YInTiO5 in Pnma, orthorhombic / HSE06 hybrid DFT / energy of formation -2.87 eV/atom
zinc blende GaSb / r2SCAN+rVV10 / energy of formation -0.20 eV/atom; vs measured: formation enthalpy -41.8 kJ/mol, or -0.217 eV/atom (298 K)